| formula | symmetry | method | ε<sub>2</sub>^inter(3 eV) | ε<sub>2</sub>^inter(5 eV) |
|---|---|---|---|---|
| orthorhombic Ba<sub>2</sub>ZnGa<sub>3</sub> | Fmmm | r2SCAN meta-GGA | 9.5 | 6.5 |
| Mg2Ag9Ga | P4/mmm | r2SCAN meta-GGA | 6.9 | 3.4 |